First-principles data

crystal; space group; case; method; remark; result
α-sodium metavanadate; -; (100)-plane biaxial strain: +1%, cell clamped out of plane; DFT (PBEsol); -; "energy relative to the unstrained cell 0.430 meV/atom; mean in-plane stress, positive in tension 0.807 GPa"
CdZnSSe; Pmm2, no. 25; under biaxial strain of +1% in the (010) plane; DFT-LDA; -; "energy relative to the unstrained cell 1.542 meV/atom; mean in-plane stress, positive in tension 1.056 GPa"
SnGeSi2O8; Cmm2, no. 35; under biaxial strain of -1% in the (001) plane; rigid-ion Morse (force field); -; "energy relative to the unstrained cell 2.876 meV/atom; mean in-plane stress, positive in tension -4.966 GPa"
ordered Si0.5Ge0.25Sn0.25; P-4m2, no. 115; -1.6% uniaxial strain parallel to [110]; GFN1-xTB (tight binding); -; "energy relative to the unstrained cell 1.228 meV/atom; uniaxial stress, positive in tension -0.941 GPa"
4H-silicon carbide; P6_3mc, no. 186; under biaxial strain of +0.75% in the (0001) plane; DFT (PBE); -; "energy relative to the unstrained cell 2.086 meV/atom; mean in-plane stress, positive in tension 4.243 GPa"
zirconium carbide (ZrC); P6_3mc, no. 186; under biaxial strain of -3% in the (0001) plane; PET-MAD-S 1.6 (machine-learned potential); -; "energy relative to the unstrained cell 17.50 meV/atom; mean in-plane stress, positive in tension -6.280 GPa"
TaW2Mo; P2/m, no. 10; under biaxial strain of +0.75% in the (001) plane; EAM (force field); -; "energy relative to the unstrained cell 2.612 meV/atom; mean in-plane stress, positive in tension 3.402 GPa"
ordered Sn0.125Ge0.875; Pmm2, no. 25; under biaxial strain of -1.6% in the (001) plane; PET-OMat-S (machine-learned potential); -; "energy relative to the unstrained cell 5.168 meV/atom; mean in-plane stress, positive in tension -2.018 GPa"
Li2O; Fm-3m; +2% biaxial strain in the (111) plane; PBE+D3(BJ); -; "energy relative to the unstrained cell 3.738 meV/atom; mean in-plane stress, positive in tension 3.749 GPa"
GaAl7As8; P-4m2; +2% biaxial strain in the (001) plane; PET-OMat-S+D3(BJ) (machine-learned potential); -; "energy relative to the unstrained cell 5.895 meV/atom; mean in-plane stress, positive in tension 2.035 GPa"
TaVCN; Pmm2; +0.75% uniaxial strain along [100]; MACE-MPA-0 (machine-learned potential); -; "energy relative to the unstrained cell 0.930 meV/atom; uniaxial stress, positive in tension 3.978 GPa"
Cs2GeCl3I3; R3m, no. 160; +1.5% [0001] uniaxial strain, lateral dimensions fixed; DFT (PBE); -; "energy relative to the unstrained cell 0.310 meV/atom; uniaxial stress, positive in tension 0.174 GPa"
NaLiI6O16; P-4; +1.6% biaxial strain in the (100) plane; PET-OMat-S (machine-learned potential); doubtful: the cells may differ in a second way, such as a distortion that only some of them made, so their differences needn't come from the stated change; "energy relative to the unstrained cell -0.819 meV/atom; mean in-plane stress, positive in tension 0.301 GPa"
ScIn3O6; R3, no. 146; +1% uniaxial strain parallel to [11-20]; MACE-MPA-0 (machine-learned potential); -; "energy relative to the unstrained cell 0.726 meV/atom; uniaxial stress, positive in tension 1.830 GPa"
β-silicon nitride; P6_3/m, no. 176; under biaxial strain of -0.8% in the (11-20) plane; PET-OMAD-S (machine-learned potential); -; "energy relative to the unstrained cell 1.894 meV/atom; mean in-plane stress, positive in tension -3.639 GPa"
MgZn4O5; P3m1; +0.5% biaxial strain in the (0001) plane; rigid-ion Morse (force field); -; "energy relative to the unstrained cell 0.309 meV/atom; mean in-plane stress, positive in tension 0.835 GPa"
Si2CGe; P-4m2; +2% uniaxial strain along [110], other dimensions held; GFN1-xTB (tight binding); -; "energy relative to the unstrained cell 3.889 meV/atom; uniaxial stress, positive in tension 3.867 GPa"
ordered Mg0.8Zn0.2O; R-3m, no. 166; (10-10)-plane biaxial strain: +3%, cell clamped out of plane; SevenNet-l3i5+D3(BJ) (machine-learned potential); -; "energy relative to the unstrained cell 18.57 meV/atom; mean in-plane stress, positive in tension 9.983 GPa"
CoFe; P-6m2, no. 187; sheared by +2.25% between the [0001] and [11-20] axes; PET-OMat-S (machine-learned potential); not the ground state; "energy relative to the unstrained cell 2.152 meV/atom; shear stress 2.895 GPa"
ordered Sc0.5In0.5N; R-3m, no. 166; +0.75% uniaxial strain parallel to [0001]; DFT (PBE); -; "energy relative to the unstrained cell 0.635 meV/atom; uniaxial stress, positive in tension 2.297 GPa"
In2Al2PBi3; Pmm2, no. 25; sheared by +2.25% between the [001] and [100] axes; DFT (PBE); -; "energy relative to the unstrained cell 1.363 meV/atom; shear stress 0.588 GPa"
ordered Mg0.25Zn0.75O; Cm, no. 8; +1% uniaxial strain parallel to [001]; SevenNet-0 (machine-learned potential); -; "energy relative to the unstrained cell 0.435 meV/atom; uniaxial stress, positive in tension 1.139 GPa"
InGa2As2Sb; P3m1, no. 156; +2.4% [1-100] uniaxial strain, lateral dimensions fixed; DFT (PBEsol); -; "energy relative to the unstrained cell 4.212 meV/atom; uniaxial stress, positive in tension 2.171 GPa"
cubic SrTiO3; Pm-3m; +4.5% biaxial strain in the (001) plane; r2SCAN+rVV10; -; "energy relative to the unstrained cell 51.85 meV/atom; mean in-plane stress, positive in tension 14.50 GPa"